When the (001) surface of Fe6GaAl (P4/mmm) (ending in FeGa over 2 Fe and, on the other side, ending in 2 Fe over FeAl) is calculated with r2SCAN meta-GGA, the avg. surface energy γ_s is 2.21 J/m^2 and the average tensile surface stress (τ_11 + τ_22)/2 is 2.2 N/m.
When Ge on Y's site next to a vacancy of O in cubic Y2O3 (Ia-3) is calculated with PBE0, the complex binding energy (energy cost of separating the pair) for (Ge_{Y}–V_{O})^3+ from Ge_{Y}^+ + V_{O}^2+ is 0.62 eV, the complex binding energy (energy cost of separating the pair) for (Ge_{Y}–V_{O})^+ from Ge_{Y}^+ + V_{O}^0 is 2.41 eV and the complex binding energy (energy cost of separating the pair) for (Ge_{Y}–V_{O})^- from Ge_{Y}^- + V_{O}^0 is 1.07 eV.
We ran HSE06 hybrid DFT on the Be2SnSiAs4(1 0 1) surface (I-4) (outermost layer Be, subsurface As and Sn, from the bulk band edges) and found that its valence band maximum below the vacuum level is 5.34 eV.
We ran r²SCAN+rVV10 with HSE06 band edges on C6H6N4O3Pb (P-1) and found that its n-type Fermi-level limit below the conduction band edge is 1.66 eV.
We ran r²SCAN+rVV10 on the NbV3O10(0 0 1) surface (P-4m2) (outermost layer 2 O, subsurface 3 O) and found that its cleavage energy E_cl is 26.1 meV/Å² and its tensile surface stress τ averaged over in-plane directions is 0.6 N/m.
We ran r²SCAN+U on double perovskite La2NiPtO6 and found that its net magnetic moment μ is 0.00 μ_B/atom.
We ran r2SCAN meta-GGA on the Gd5Au2Sb(0 0 1) surface (I4/mcm) (outermost layer Sb, subsurface 2 Gd) and found that its E_vac − E_F is 4.37 eV.
When a native As interstitial in CuAu-ordered Ga2SbAs (P-4m2) is calculated with r²SCAN+rVV10 with HSE06 band edges, the E(0/−) - E_VBM is 0.34 eV and the E_CBM - E(0/−) is 0.33 eV.
When the BaCaCoN2(1 0 0) surface (C2/m) (outermost layer N, subsurface Ba) is calculated with r2SCAN meta-GGA (remark: The ionisation energy lies outside the usual range, so it may be wrong), the out-of-plane displacement of outer nitrogen atoms (positive away from the slab centre) is -1.08 Å.
We ran r2SCAN meta-GGA on the TmCd3(0 1 0) surface (Cmcm) (outermost layer Cd, subsurface Tm) and found that its E_vac − E_F is 3.63 eV.
When the protactinium diphosphide(1 0 0) surface (P4/nmm) (outermost layer PaP2, subsurface PaP2) is calculated with r2SCAN meta-GGA, the E_vac − E_F is 4.41 eV.
We ran HSE06 hybrid DFT on the LaTa3O9(1 0 0) surface (Pnma) (outermost layer Ta2O3, subsurface O, from the bulk band edges) and found that its electron affinity χ is 2.39 eV.